crystal & space group & theory & remark & highest phonon wavenumber at q = 0 (without LO–TO splitting) [cm^-1] \\
\hline
L12 FePt3 & Pm-3m & PBE & not the ground state; without LO-TO splitting & 182 \\